Computed values

* Ni2AgIn2 (space group P3m1): r2SCAN+rVV10 density of states within about 0.2 eV of the Fermi level 0.553 states/eV per atom
* ilmenite-type ZnTiO3 (space group R-3), +1% uniaxial strain along [0001]: HSE06 mean electron effective mass 2.63 electron masses